Q: What does DD-RSH-CAM give for Ga2AlSb3 (C2221)?
A: The calculated energy gap is 1.1 eV.